Computed values

Formula & Space group & Method & Result \\
\hline
Pd$_2$IrTe$_6$ & C2/m & r²SCAN+rVV10 & absorption of a small sphere in water (400 to 700 nm) 18 μm²/μm³; absorption of a small sphere in water (700 to 1350 nm) 5.5 μm²/μm³ \\
CaHfSb$_2$ & R3m & r²SCAN+rVV10 & mean Bader charge (Ca) 1.39 e; mean Bader charge (Hf) 1.62 e; mean Bader charge (Sb) -1.51 e \\
LaPd6Cu6 & Immm & r2SCAN & reflectance (450 nm) 52 %; reflectance (550 nm) 54 %; reflectance (633 nm) 58 %; reflectance (650 nm) 59 % \\
rhombohedral KZn3(CO3)4 & R32 & r2SCAN & mean Bader basin volume (K) 16.1 Å³; mean Bader basin volume (Zn) 8.8 Å³; mean Bader basin volume (C) 3.0 Å³; mean Bader basin volume (O) 13.3 Å³ \\